Simulation summary

compound & case & theory & remark & result \\
\hline
amorphous Al$_2$O$_3$ with 7.2 OH per 100 Å² of surface & (dimethylamino)dimethyl(octyl)silane adsorbed, 2.22 nm² slab cell, gas phase at 10 Pa & transition-state theory on HSE06-D3(BJ)//r2SCAN+rVV10 & not checked against measurements; crowded by its periodic images; one patch of a glass that a learned potential made; the slab has a lower form & log10 of the equilibrium fractional coverage by the intact molecule, ignoring reactions (250 °C) -2.7 \\
bare Ru(0001) & HfCl4 adsorbed on a full inhibitor layer of butylamine (bound by BuNH2 → C4H10N* + ½ H2; 2.5 per nm²), less one molecule per cell,, 1.57 nm² cell, gas at 10 Pa & transition-state theory on optB88-vdW//r2SCAN+rVV10 & not checked against measurements; with estimated vibrations & log10 of the equilibrium fractional coverage by the intact molecule, ignoring reactions (250 °C) 0.0 \\
amorphous HfO$_2$ with 6.7 OH per 100 Å² of surface & Mo(CO)6 adsorbed, 1.19 nm² slab cell, gas phase at 10 Pa & transition-state theory on r2SCAN+rVV10 & not checked against measurements; one patch of a glass that a learned potential made & log10 of the equilibrium fractional coverage by the intact molecule, ignoring reactions (250 °C) -6.6 \\
amorphous Si3N4 with 4.3 NH2 and 4.3 NH per nm² & (cyclopentadienyl)tris(dimethylamido)hafnium adsorbed on a full inhibitor layer of 1,2,4-triazole (bound by triazole + NH2* → C2H2N3* + NH3; 3.4 per nm²), 1.16 nm² cell, gas at 10 Pa & transition-state theory on optB88-vdW//r2SCAN+rVV10 & not checked against measurements; one patch of a glass that a learned potential made; the slab has a lower form; with estimated vibrations & log10 of the equilibrium fractional coverage by the intact molecule, ignoring reactions (250 °C) -7.3 \\
NH$_2$-terminated α-cristobalite SiO$_2$(101) (4.9 NH$_2$/nm²) & (dimethylamino)trimethylsilane adsorbed, 1.63 nm² slab cell, gas phase at 10 Pa & transition-state theory on rev-vdW-DF2//r2SCAN+rVV10 & not checked against measurements; the slab has a lower form; the surface is metastable, as it has a lower form & log10 of the equilibrium fractional coverage by the intact molecule, ignoring reactions (250 °C) -8.0 \\
bare W(110) & Mo(CO)6 adsorbed on a full inhibitor layer of butanal (bound by butanal → C4H7O* + ½ H2; 4.0 per nm²), less one molecule per cell,, 1.48 nm² cell, gas at 10 Pa & transition-state theory on optB88-vdW//r2SCAN+rVV10 & not checked against measurements; with estimated vibrations & log10 of the equilibrium fractional coverage by the intact molecule, ignoring reactions (250 °C) -7.3 \\
clean Mo(110) & Mo(CO)6 adsorbed on a full inhibitor layer of trimethylamine (bound by NMe3 → C3H8N* + ½ H2; 3.3 per nm²), less one molecule per cell,, 1.54 nm² slab cell, gas phase at 10 Pa & transition-state theory on optB88-vdW//r2SCAN+rVV10 & not checked against measurements; with estimated vibrations & log10 of the equilibrium fractional coverage by the intact molecule, ignoring reactions (250 °C) -7.9 \\
clean (100) surface of TiN & MoF6 adsorbed on a full inhibitor layer of 3-hexyne (bound by hexyne → C6H9* + ½ H2; 2.8 per nm²), less one molecule per cell,, 1.78 nm² slab cell, gas phase at 10 Pa & transition-state theory on optB88-vdW//r2SCAN+rVV10 & not checked against measurements; its electronic state is in doubt; with estimated vibrations & log10 of the equilibrium fractional coverage by the intact molecule, ignoring reactions (400 °C) 0.0 \\